Calculated properties

a learned potential, harmonic, on a structure that the potential relaxed and DFT didn't gives TlHfSe2 in P-3m1 a lowest optical phonon at Γ (negative if imaginary) by a learned potential of 28 cm⁻¹, a highest phonon at Γ without the LO shift by a learned potential of 226 cm⁻¹, a lowest phonon among the waves that double the cell (negative if imaginary) by a learned potential of 18 cm⁻¹, a most imaginary phonon (negative, or 0 if there is none) by a learned potential of 0 cm⁻¹, a top of the phonon spectrum by a learned potential of 228 cm⁻¹ and a mean phonon frequency by a learned potential of 115 cm⁻¹.